Calculated properties

compound	system	method	remark	¹⁷O NMR quadrupolar coupling parameter C_Q [MHz]
low-density amorphous structure of InGaZnO4 at 4.75 grams per cubic centimetre	O atom (bonded to 2 In and 1 Ga; 3.48 Å from the defect) at an O vacancy holding one H (charge +1; as H on metal; the missing O was bonded to 2 In and 1 Ga; nearest metals Ga at 1.8 Å, In at 2.3 Å, In at 2.7 Å, Zn at 3.2 Å and In at 3.5 Å)	HSE06 on r2SCAN geometries	such values missed their lab check; a learned potential made the glass	4.95